DFT results

formula & space group & method & remark & Bi2S2Se–Y2S2Se mixing energy (R-3m endmembers as reference) [meV per atom] \\
\hline
YBiS2Se & P2/m & HISS+SOC & doubtful: it includes the strain energy of another functional's geometry & -2.371 \\